First-principles data

Task: estimate the r2SCAN result for a substitutional F impurity at the O site in ZrHfO4 (Pc) (polar orthorhombic phase, Hf and Zr in alternate (001) planes, charge -1, at a 3-fold site of O, C1 symmetry, atom: the defect's F, with 2 Zr, 1 Hf and 4 O as neighbours).
Answer: on-site force constant along the stiffest axis (all other atoms fixed) 13.6 eV/Å², on-site force constant along the intermediate principal axis (all other atoms fixed) 8.02 eV/Å² and on-site force constant along the softest direction (all other atoms fixed) 3.29 eV/Å²

Q: What does r²SCAN+rVV10 give for planar-constrained hexagonal h-AlN with 8.33% of the cations replaced by Mg and 8.33% by Ti (clamped to the wurtzite phase's (0001) plane at +3% biaxial strain, one quasi-random Al40Mg4Ti4N48 cell)?
A: The average volume per cation is 19.41 Å^3, the c/a is 1.316 and the in-plane film stress, averaged over the two in-plane directions (tensile > 0) is -12.4 GPa.

Q: What does r²SCAN ΔSCF give for a complex of a substitutional Al impurity at the Hf site and a substitutional Ta impurity at the Hf site in baddeleyite-type HfO2 (charge 0, atom: Al with 6 O at 1.85 to 2.07 Å, part of the defect) (remark: such values missed their lab check, which had only other elements)?
A: The ΔEB(Al 2p) relative to Al_Hf (q = -1) is 0.16 eV, the Al 2p BE shift due to initial-state effects, relative to the Al-on-Hf defect at q = -1 is 0.16 eV and the final-state screening term in ΔEB(Al 2p) relative to Al_Hf(q = -1) is 0.00 eV.

Q: What does r²SCAN ΔSCF give for an O atom (of a hydroxyl; neighbours Ga at 2.03 Å (which has 3 O), Ga at 2.05 Å (5 O), Ga at 2.18 Å (5 O); H at 0.987 Å; 0.99 Å from the defect) at interstitial H (charge -1; as a hydroxyl; nearest metals Ga at 2.5 Å, Ga at 2.5 Å, Ga at 2.6 Å, Ga at 2.6 Å and Ga at 3.0 Å) in a-InGaO (In:Ga = 1:5) (remark: a learned potential made the glass; metals trap two of the electrons, and in HSE06 such forms are almost never as stable as charge +1; without the cell's charged background, about 0.2 eV higher per unit of positive charge)?
A: The O 1s core-level shift (CLS) from the mean O binding energy in the pristine film is 1.35 eV.

Task: estimate the RPBE on r²SCAN geometries result for Li diffusing by the vacancy mechanism in Al2Au (Fm-3m) (on Al's site, paired with a vacancy of Al) (remark: not checked against measurements).
Answer: binding energy of the solute–vacancy pair (positive values mean binding) 0.13 eV

Q: What does r²SCAN+rVV10 give for a gain peak (mostly the bend of OH bonded to Si) in the infrared difference spectrum (after less before, reacting groups only, field normal to the surface, 20 cm-1 line width) of the step O-H* + SiMe3(OMe) → O-SiMe2(OMe)* + CH4 on amorphous SiO2 surface carrying 4.1 × 10¹⁴ OH/cm² (1.5 nm² cell) (remark: such values missed their lab check in r2SCAN+rVV10; one small patch, and a learned potential made the glass; the product may have lower forms)?
A: The band position (harmonic approximation) is 1217 cm^-1.

Q: What does r2SCAN give for fcc Cu symmetric tilt Σ5 (310)/[001] GB with Na solute (one solute atom per 0.81 nm²) (remark: not checked against measurements)?
A: The surface segregation energy from a substitutional site in bulk Cu, solute left at its as-cleaved site (negative if bound) is -2.24 eV.

Task: estimate the HSE06 on r²SCAN geometries result for an In atom (neighbours O at 2.07, 2.07, 2.08 and 2.10 Å; nearest metal Zn at 3.09 Å; 2.3 Å from the defect) at an O vacancy with one H 3.2 Å away (charge 0; as H on metal; the missing O was bonded to 3 In and 1 Ga; the metals nearest to the vacant site are In at 1.9 Å, Zn at 2.1 Å, In at 2.3 Å, Ga at 3.0 Å and Ga at 3.5 Å) in low-density amorphous structure of InGaZnO4 at 5.53 grams per cubic centimetre (remark: a learned potential made the glass; this form is never the stable one in HSE06).
Answer: s-like net spin within the atom's PAW radius 0.016 electrons, α minus β p-electron population in the atom's PAW sphere 0.005 electrons and l = 2 spin population in the atom's PAW augmentation sphere 0.002 electrons

Q: What does LAK on r²SCAN geometries give for an O atom (bonded to 3 Ga; 3.17 Å from the defect) at an O vacancy (charge 0; the missing O was bonded to 3 Ga; nearest metals Ga at 1.5 Å, Ga at 1.6 Å, Ga at 2.6 Å, In at 3.1 Å and Ga at 3.4 Å) in a-InGaO (In:Ga = 1:2) (remark: such values missed their lab check; a learned potential made the glass)?
A: The ¹⁷O C_Q is 3.48 MHz.

Task: estimate the HSE06 result for a complex of a substitutional B impurity at the Ga site and an As-site vacancy in zinc-blende GaAs (F-43m) (net spin 0 μB at charge +3 and 1 μB at charge +2) (remark: one charge is never the lowest (negative U); such values missed their lab check).
Answer: reorganization energy in charge state +3, from the optimized geometry of charge state +2 0.47 eV, Huang–Rhys factor S for relaxation in charge state +3 from the geometry of charge state +2 37, effective phonon energy at charge +3, +3/+2 configuration coordinate 12 meV, reorganization energy in charge state +2, from the optimized geometry of charge state +3 0.20 eV, Huang–Rhys factor S for relaxation in charge state +2 from the geometry of charge state +3 19 and effective phonon energy at charge +2, +3/+2 configuration coordinate 10 meV

Task: estimate the r²SCAN+rVV10 with PBEsol's Born charges and ε∞ result for (Al, F) co-substituted perovskite BaZrO3 (1 Al on Zr sites and 1 F on O sites per 8 formula units) (lowest arrangement found, stress-free, space group P4, pseudocubic axes a ≤ b ≤ c, single domain at 0 K and fixed strain) (remark: this method missed its lab check; its symmetry isn't settled).
Answer: isotropic average of the static dielectric tensor 40.9, a-axis static dielectric constant 39.2, εb(0) 39.2 and εc(0) 44.3

Task: estimate the LAK ΔSCF on r²SCAN geometries result for an In atom (with a share of the trapped electrons; neighbours O at 2.16, 2.17, 2.20 and 2.64 Å; nearest metal In at 2.83 Å; 4.54 Å from the defect) at interstitial H (charge -1; as a hydroxyl; nearest metals Ga at 2.5 Å, In at 2.6 Å, In at 2.7 Å, Ga at 2.8 Å and In at 3.5 Å) in a-InGaO (In:Ga = 2:1) (remark: not checked against measurements; a learned potential made the glass; it may ionize in a larger cell; metals trap two of the electrons, and in HSE06 such forms are almost never as stable as charge +1; without the cell's charged background, about 0.2 eV higher per unit of positive charge).
Answer: In 3d core-level shift (CLS) from the mean In binding energy in the pristine film -0.58 eV

Task: estimate the DD-r²SCAN result for a substitutional Co impurity at the Y site in cubic Y2O3 (Ia-3) (in its lowest form at each charge) (remark: not checked against measurements).
Answer: relaxation volume ΔV_rel of the 0 charge state -13.0 Å^3

Task: estimate the r²SCAN ΔSCF result for a complex of a substitutional Ca impurity at the Al site and a substitutional Ti impurity at the Al site in wurtzite AlN (charge 0, atom: Ca with 4 N at 2.19 to 2.23 Å, part of the defect) (remark: such values missed their lab check, which had only other elements).
Answer: ΔEB(Ca 2p) relative to Ca_Al (q = -1) 0.69 eV, Ca 2p BE shift due to initial-state effects, relative to the Ca-on-Al defect at q = -1 0.72 eV and final-state screening term in ΔEB(Ca 2p) relative to Ca_Al(q = -1) -0.03 eV

Q: What does HISS give for an O vacancy with added S near the interface of amorphous Al2O3 on amorphous InGaZnO4 (2.4 Å into the amorphous InGaZnO4 from interface 1) (remark: one site in one model; a metastable level in HSE06; the glass itself may hold the carrier; the passivant doesn't stay bonded at the defect; includes a wider rearrangement of the stack; an unsure charge correction; the same calculation in HSE06 missed its lab check)?
A: The (+6/+5) charge transition level above the a-InGaZnO4 VBM is 3.28 eV.

Q: What does DD-PBE0 on HSE06 geometries give for a complex of a substitutional Ga impurity at the Mg site and a substitutional Sc impurity at the Mg site in rock-salt MgO (charge +1, spin 1/2, about C2v symmetry) (remark: this charge is never the stable one)?
A: The total net spin on gallium atoms is 0.42 electrons, the total net spin on magnesium atoms is 0.06 electrons, the total net spin on oxygen atoms is 0.52 electrons and the total net spin on scandium atoms is 0.00 electrons.

Q: What does rev-vdW-DF2 give for the reaction Sc(Me-amd)Cp2* → Sc(cyclo[CCHCHCHCH])(Me-amd)(Cp)* + H* on Al/Sc-terminated Al3Sc(111) precovered with 3.4 C2H5 per nm² (2.03 nm² cell, Me-amd: N,N'-dimethylacetamidinate)?
A: The transition-state C–H bond length for the bond being broken is 1.65 angstrom, the rigid-slab imaginary frequency at the first-order saddle point, given as a positive number is 1084 cm^-1, the net adsorbate charge at the transition state from Bader analysis is -0.86 e and the ZPVE correction to the forward barrier height is -0.22 eV.

Task: estimate the harmonic transition-state theory on rev-vdW-DF2 result for the reaction Ru(PhEt)* → Ru(cyclo[C(CH2CH2)CHCHCHCHCH])* + H* on Ru(10-15) (PhEt: ethylbenzene) (remark: this method missed its lab check on barriers; an adsorbate's ring lies on the surface, and has nearly left its metal).
Answer: 200 °C forward rate constant, log10(k/s⁻¹) 9.3, 300 °C forward rate constant, log10(k/s⁻¹) 9.9 and 400 °C forward rate constant, log10(k/s⁻¹) 10.3

Q: What does transition-state theory on ωB97M-V//r²SCAN+rVV10 with a CCSD(T) cluster correction give for the reaction GeH3SiH3(g) + H* → GeH3* + SiH4(g) (exchange with a surface group; the molecule's Ge atom gives one of its own H atoms to the leaving group, and takes the surface's) at a surface Ge atom on Ge(111) surface with H termination (1.25 nm² cell) (remark: not checked against measurements)?
A: The log10(rate/s⁻¹) per free site from the gas at 1 Torr, 300 °C is -8.8, the log10(rate/s⁻¹) per free site from the gas at 1 Torr, 400 °C is -7.0, the log10(rate/s⁻¹) per free site from the gas at 1 Torr, 500 °C is -5.6, the log10 of the rate constant in s⁻¹ from the adsorbed state at 300 °C is -0.5, the log10 of the rate constant in s⁻¹ from the adsorbed state at 400 °C is 1.5 and the log10 of the rate constant in s⁻¹ from the adsorbed state at 500 °C is 3.1.

Task: estimate the harmonic transition-state theory on r²SCAN+rVV10//rev-vdW-DF2 result for the reaction TiCpCl3* → TiCpCl2* + Cl* on Si/Ti-terminated Ti5Si3(0001) (remark: the same calculation in rev-vdW-DF2 missed its lab check on barriers; run without spin, with rev-vdW-DF2's change with spin added; the program warned about an electronic state; an adsorbate's ring lies on the surface, and has nearly left its metal; the path may rise further; it probably has a faster way to split; only an estimate, as no saddle converged).
Answer: common logarithm of the rate constant of the back reaction in s⁻¹ per site, at 300 °C and unit coverages -11.0

Q: What does r²SCAN on HSE06 geometries give for a complex of a substitutional Ta impurity at the Zr site and an interstitial H atom in monoclinic ZrO2 (charge +1, spin 1/2, about C1 symmetry, nucleus: Zr with 7 O at 2.05 to 2.28 Å, 3.43 Å from the atom with the most spin) (remark: hardly checked against measurements for such a metal; this charge is never the stable one; the isotropic part is numerically unsure by about 3 MHz; the isotropic part lacks core polarization; in a test radical the isotropic part was over 25% off the all-electron value)?
A: The ⁹¹Zr isotropic hyperfine coupling constant is -3.25 MHz.

Q: What does r2SCAN give for an O atom (bonded to 2 In and 2 Zn at 1.96 to 2.24 Å) in a-InZnO (In:Zn = 1:5) (defect-free, quenched sample 3) (remark: such values missed their lab check; a learned potential made the glass)?
A: The ¹⁷O C_Q is 2.46 MHz and the EFG tensor asymmetry is 0.33.

Q: What does r2SCAN give for decohesion at a (111) layer of zirconium atoms substituting for rhodium in Rh (Fm-3m) (4.0 Zr per nm² or 1 per 4 primitive cells of the plane, neutral cell, cut between atomic planes 2.19 Å apart) (remark: this method missed its lab check; r2SCAN probably overstates the clean faces' magnetism)?
A: The change in relaxed cleavage energy per zirconium atom (energy of segregation from the crystal to the cleaved surface, negative means embrittlement) is -0.12 eV and the relaxed (W_sep − W_sep,pure)/W_sep,pure is -1.7 %.

Task: estimate the HSE06 result for a substitutional La impurity at the Ta site in B-Ta2O5 (remark: a further charge may be stable).
Answer: most positive stable charge 2 e

Task: estimate the DD-r²SCAN result for a substitutional Ge impurity at the Zn site in zinc-blende ZnS (net spin 1 μB at charge +1 and 0 μB at charge 0) (remark: such values missed their lab check).
Answer: photoluminescence linewidth at 0 K for recombination of a conduction-band electron with the defect in charge state +1 0.36 eV and emission linewidth at 0 K for hole capture by the 0 charge state 0.31 eV

Q: What does r²SCAN on r²SCAN+rVV10 geometries give for a slab model of the orthorhombic Pca21 ZrO2 (001) surface (free-standing, 6 cation layers) (polar axis c, 1×2 cell, with 2 × (OH⁻ added on the positive face and H⁺ added on the negative face), doped with 1 Al for Zr and 1 F for O per 53 Å² cell, dopants in the outermost cation layer at the polarization's positive face) (remark: not checked against measurements)?
A: The incorporation energy per Al (corundum-type α-Al2O3 and HF → monoclinic ZrO2 and H2O) is -1.234 eV per Al.

Task: estimate the rev-vdW-DF2 result for AlCp adsorbed on Al-terminated D023-ZrAl3(110).
Answer: d_min(Al–Zr), adsorbate Al to surface Zr 2.71 angstrom, nearest-neighbour distance from adsorbate Al to surface Al 3.01 angstrom, longest Al–C bond in the adsorbed species 2.29 angstrom and largest C-C bond length inside the adsorbate 1.43 angstrom

Q: What does rev-vdW-DF2 give for the decomposition of chemisorbed or physisorbed SiH2F2 to surface-bound SiH2F and F on Co/Si-terminated CoSi2(110) (remark: a lower path, on which other bonds change too, may exist; it probably has a faster way to split; a reactant or product has no intact minimum)?
A: The transition-state Si–F bond length for the bond being broken is 1.76 angstrom, the rigid-slab imaginary frequency at the first-order saddle point, given as a positive number is 63 cm^-1 and the net adsorbate charge at the transition state from Bader analysis is -0.46 e.

Task: estimate the HSE06 ΔSCF result for an O atom (bonded to 2 Si at 1.61 to 1.65 Å with an angle of 125°; 2.4 Å from the defect's centre; 3.6 Å into the amorphous SiO2 from the interface) at interstitial H (charge -1; 2.0 Å into the amorphous SiO2 from the interface) in a stack of SiO2 on Si0.5Ge0.5(001) strained to Si (remark: atoms' shifts narrowly missed their lab check; one small model of the interface; the alloy is an ordered stand-in).
Answer: ΔEB(O 1s) relative to the same atom in the defect-free system -0.62 eV

Q: What does harmonic transition-state theory on optB88-vdW//rev-vdW-DF2 give for the step COOH* → CO* + OH* on the (131) surface of C54-TiSi2 (a < b < c) with Si/Ti termination (remark: the same calculation in rev-vdW-DF2 missed its lab check on barriers)?
A: The 200 °C forward rate constant, log10(k/s⁻¹) is 9.5, the 300 °C forward rate constant, log10(k/s⁻¹) is 10.3, the 400 °C forward rate constant, log10(k/s⁻¹) is 10.8 and the common logarithm of the rate constant of the back reaction in s⁻¹ per site, at 300 °C and unit coverages is -3.6.

Q: What does ωB97M-V/SMD//B3LYP-D4 give for the first intermediate in the aqueous cleavage of the Si-N bond of Si(OH)3-NHSi(NH2)3 (a cluster model of silicon nitride) by HF with H3O⁺ (3 further explicit waters, etchant at 1 mol/L, its parts already together, associative path; at this point: adduct)?
A: The Si-N WBO (bond to leaving group) is 0.67, the charge of the central Si in Knizia's intrinsic atomic orbital scheme is 1.88 e, the net atomic charge of the leaving N from IAO population analysis is -1.18 e and the WBI of the newly formed Si–F bond is 0.47.

Task: estimate the DD-r²SCAN result for Re on In's site in zinc-blende InP (F-43m) (net spin 2 μB at charge +2 and 1 μB at charge +1) (remark: such barriers missed their lab check, and real ones can be far lower).
Answer: classical hole-capture energy barrier from the crossing of the configuration-coordinate curves, initial charge +1 0.09 eV and Marcus barrier height for hole trapping at the defect with charge +1 0.08 eV